Task: estimate the r2SCAN-D4//PBE0-D3(BJ) result for the gas-phase reaction AlCl2(SMe) → AlCl2 + SMe (remark: not checked against measurements).
Answer: bond strength as the dissociation enthalpy at T = 298 K 350.5 kJ mol⁻¹

Task: estimate the r2SCAN on HSE06 geometries result for a native silicon interstitial (Si_i) in zinc-blende Si0.5Ge0.5 in F-43m, no. 216 (an ordered alloy, charge -1, spin 1/2, about C1 symmetry, nucleus: Si with 1 Si at 2.35 Å and 3 Ge at 2.41 Å, 4.34 Å from the atom with the most spin) (remark: the state is in doubt; probably depends on the cell's size; the isotropic part lacks core polarization).
Answer: ²⁹Si a_iso -108 MHz and anisotropic ²⁹Si hyperfine constant b (A∥ = a + 2b) -2.69 MHz

Q: What does ωB97M-V//r2SCAN+rVV10 give for methoxytrimethylsilane adsorbed on amorphous SiO2 with 4.1 OH/nm² (1.45 nm² supercell) (remark: not checked against measurements; one patch of a glass that a learned potential made; the slab has a lower form)?
A: The molecular adsorption energy, E(surface + molecule) − E(surface) − E(molecule) is -1.09 eV.

Q: What does DFT (PBEsol) give for randomly distributed Ir_Si substitutional defects in IrSi (iridium monosilicide) in Pnma, no. 62 (Si-site fraction 6%, overall site fraction 3.0/100) (remark: part may come from the host's own distortion; a cell changed shape, which a film might not allow)?
A: The root mean square deviation (RMSD) of atomic positions from the lattice sites is 0.14 Å and the largest principal strain against the perfect crystal at equal volume (in any cell, uncertain by up to 2 points) is 4.8 %.

Q: What does HSE06 hybrid DFT give for an yttrium-on-hafnium substitution (Y_Hf) in baddeleyite-type hafnium dioxide (remark: the host's gap may be too narrow; not checked against measurements)?
A: The (+1/-1) charge transition level above the VBM is 0.80 eV and the (+1/-1) charge transition level below the CBM is 4.89 eV.

Task: estimate the PBE0-D3(BJ) result for the gas-phase reaction SiH3Et → SiH2 + C2H6.
Answer: absolute wavenumber of the transition state's imaginary normal mode 1194 cm⁻¹, TS Si-H bond distance (cleaving bond) 1.501 Å, TS Si-C bond distance (cleaving bond) 2.265 Å and d(C-H) of the forming bond in the transition state 1.554 Å

Task: estimate the r2SCAN on r2SCAN+rVV10 geometries result for a Mg atom (in C5H5Mg; bonded to 5 C, and to 2 Ni of the surface) of reacted MgCp2 (split into C5H5Mg (on Ni) and C5H5 (on Ni and Si)) on pristine (010) facet of Pnma NiSi (smallest lattice constant b) (coverage 0.89 × 10¹⁴ cm⁻²) (remark: the thin slab distorts; the surface is metastable, as it has a lower form; other products may be lower).
Answer: ground-state QTAIM charge of Mg 1.57 e, Bader atomic charge q(Mg) in the core-hole final state, hole charge counted 1.39 e and number of electrons gained by the adsorbate on core-hole formation from Bader analysis, which overestimates the charge transfer 1.10

Task: estimate the r2SCAN-D4/SMD//B3LYP-D4 with no outer waters result for the formation of [MoF5(OH)]⁻ and H2O from [MoOF4(H2O)]⁻ and HF in aqueous media (remark: not checked against measurements, and ωB97M-V/SMD's mean absolute error on binding constants is 8.1 log units).
Answer: log10 equilibrium constant (25 °C) -6.6

Task: estimate the r2SCAN-D4//ωB97X-D3(BJ) result for the gas-phase dissociative electron attachment e⁻ + RuCl2(CO)2 → RuCl2(CO)⁻ + CO (remark: not checked against measurements).
Answer: thermodynamic energy threshold E_thr at 0 K -1.22 eV

Q: What does DFT (PBEsol) give for the band of the antisymmetric deformation of CH3 bonded to Si (6 modes per cell) at the reacting site after the step O-H* + SiMe3(NMe2) → O-SiMe3* + HNMe2 on amorphous Al2O3 with 7.2 OH/nm² (cell area 1.1 nm²) (remark: such values missed their lab check in r2SCAN+rVV10; one small patch, and a learned potential made the glass; the product may have lower forms)?
A: The intensity-weighted centroid of the harmonic frequencies is 1387 cm⁻¹.

Q: What does rev-vdW-DF2//r2SCAN+rVV10 give for the reaction Ga* + 3 F* + 3 HCl(g) → Ga vacancy + GaCl3(g) + 3 HF(g) at a top Ga atom (originally bonded to 3 F and 2 O) on fluorine-passivated β-Ga2O3(010) with 11.6 fluorine atoms per nm² (1.37 nm² surface cell) (remark: r2SCAN+rVV10 missed its lab check on which materials etch; the surface is metastable, as it has a lower form)?
A: The overall reaction energy per atom removed is 2.87 eV.

Q: What does r2SCAN meta-GGA give for Ni2TiIn in Fm-3m (r2SCAN structure) (remark: the lattice has imaginary phonons at 295 K in one or more functionals)?
A: The resistivity–mean free path product, constant-λ approximation is 10.3 ×10⁻¹⁶ Ω m².

Q: What does r2SCAN meta-GGA give for about 10 Å of melt-quenched W2N sandwiched between fcc Ir(111) contacts (lowest-energy of 3 small samples, listed bottom to top, close-packed rows parallel, both leads aligned) (remark: a learned potential made the glass)?
A: The Bader charge per area on the lower Ir (positive = electron loss) is -5.1 e/nm², the areal Bader charge density of the W2N is 10.6 e/nm² and the net Bader charge per unit area of the upper Ir is -5.6 e/nm².

Q: What does BEEF-vdW on rescaled rev-vdW-DF2 geometries give for O_Al in Al(111) (site depth 2.4 Å) (off-site relaxation of O) (remark: the same calculation in rev-vdW-DF2 missed its lab check on pure metals; metastable, as the impurity lies lower away from the site)?
A: The ΔE for host + H2O(g) → host with O replacing one Al + H2(g) + Al(s) is -0.59 eV and the impurity segregation energy, E(this site) − E(same site type 4.7 Å deep) is -0.19 eV.

Task: estimate the binary-encounter-Bethe (BEB) theory on Hartree-Fock orbitals with an ωB97M-V threshold result for gaseous BBr3 (name: boron tribromide) (remark: not checked against measurements).
Answer: σ_max (total electron-impact ionization) 12.9 Å² and peak position of the electron-impact ionization cross section 64 eV

Q: What does r2SCAN+rVV10//rev-vdW-DF2 give for CuCl on Al-terminated θ-CuAl2(001) (remark: the same calculation in rev-vdW-DF2 missed its lab check; some starts fell apart, so it may be short-lived)?
A: The binding energy to the surface (negative if bound) is -3.65 eV and the ΔE_f (vs. Cu(s), HCl(g), H2(g)) is -1.18 eV.